{"compound": "RbBr3", "space_group": "R-3m, #166", "method": "r²SCAN, of the electrons alone, at long wavelengths", "refractive index": 1.885, "Δn": 0.727}
{"compound": "RbNaSO4", "space_group": "I-4", "method": "r²SCAN+rVV10", "volume per atom [Å3/atom]": 16.9}